{"formula": "monoclinic HfO₂", "sg": "P2₁/c, monoclinic", "case": "yttrium–aluminum defect pair (Y_Hf–Al_Hf), charge state -2", "xc": "r²SCAN", "remark": "such values missed their lab check, which had only other elements", "ΔE_B(Hf 4f) w.r.t. perfect bulk (initial-state approx., 1 atom, 2.8 Å from defect center) [eV]": -0.71, "ΔE_B(Hf 4f) w.r.t. perfect bulk (initial-state approx., 1 atom, 3.0 Å from defect center) [eV]": -0.46}